First-principles data

r2SCAN ΔSCF on r2SCAN+rVV10 geometries run on clean (110)-oriented RuAl surface, surface Ru atom (bonded to 6 Al and 4 Ru, and to Cl of the adsorbate; 0.1 Å above the adsorbate-free surface's top heavy atom; one of 2 alike) beside reacted AlCl3 (split into AlCl2 (on Ru) and Cl (on Al and Ru)), 1.00 nm⁻² coverage (remark: its lab check passed, but had no case like this; other products may be lower) finished: Ru 3d5/2 CLS relative to the substrate component = -0.04 eV, initial-state contribution to the Ru 3d5/2 core-level shift relative to the substrate peak = 0.10 eV, core-hole screening contribution to the Ru 3d5/2 BE shift relative to the substrate signal = -0.14 eV